Calculations on monoclinic InSbTe3 (space group P2_1/m) with r2SCAN+rVV10 yield a magnetic moment of 0.00 μB/atom. Calculations on monoclinic Zn2Sn2AsP3 (space group C2) with HSE06 yield a magnetic moment of 0.00 μB/atom. With r2SCAN, we obtain for Sc2InAl2 (space group P4/mbm) a magnetic moment of 0.00 μB/atom. Calculations on hexagonal Sr2Al3Ge (strontium aluminum germanide) (space group P-6m2) with r2SCAN yield a magnetic moment of 0.00 μB/atom. Calculations on In2Zr3Te6 (space group C2/m) with r2SCAN yield a magnetic moment of 0.00 μB/atom. With r2SCAN+rVV10, we obtain for orthorhombic Hg2CdSe2S (space group Imm2) a magnetic moment of 0.00 μB/atom. Calculations on tetragonal CdGaBO4 (space group I-4) with r2SCAN yield a magnetic moment of 0.00 μB/atom. Calculations on BaZn(BO3)F (space group P-6) with r2SCAN+rVV10 yield a magnetic moment of 0.00 μB/atom. With r2SCAN, we obtain for tetragonal BeZnSn2Sb4 (beryllium zinc tin antimonide) (space group I-4) a magnetic moment of 0.00 μB/atom. With r2SCAN, we obtain for Cu4SnGe (space group P-6m2) a magnetic moment of 0.00 μB/atom. Calculations on B1 SrTe with HSE06 yield a magnetic moment of 0.00 μB/atom. With r2SCAN+rVV10, we obtain for orthorhombic TmRhO3 (thulium rhodium oxide) (space group Pnma) (remark: 4f moments left out) a magnetic moment of 0.00 μB/atom. Calculations on trigonal LiRhBi2 intermetallic (space group P-3m1) with r2SCAN yield a magnetic moment of 0.00 μB/atom. With r2SCAN+U, we obtain for double perovskite Sr2CuWO6 a magnetic moment of 0.00 μB/atom. Calculations on Pd3AgBi (space group P21/m) with r2SCAN+rVV10 yield a magnetic moment of 0.00 μB/atom. With r2SCAN, we obtain for EuGe2-type SrGe2 a magnetic moment of 0.00 μB/atom. With r2SCAN, we obtain for monoclinic LiTaSiO5 (space group P2_1/c) a magnetic moment of 0.00 μB/atom. Calculations on orthorhombic ordered MgTe0.75Se0.25 (space group Pmn2_1) with r2SCAN yield a magnetic moment of 0.00 μB/atom. With r2SCAN, we obtain for cubic MgCuAs (magnesium copper arsenide) (space group F-43m) a magnetic moment of 0.00 μB/atom. Calculations on monoclinic U2NiGe2 (uranium nickel germanide) (space group C2/m) with r2SCAN yield a magnetic moment of 0.00 μB/atom. Calculations on trigonal Sr2MgH6 (strontium magnesium hydride) (space group P-3) with r2SCAN+rVV10 yield a magnetic moment of 0.00 μB/atom. With r2SCAN, we obtain for roquesite (CuInS2) a magnetic moment of 0.00 μB/atom. With r2SCAN, we obtain for Y2CoSn6 (space group Cmmm) a magnetic moment of 0.00 μB/atom. With r2SCAN, we obtain for BaZrN2 (space group P4/nmm) a magnetic moment of 0.00 μB/atom.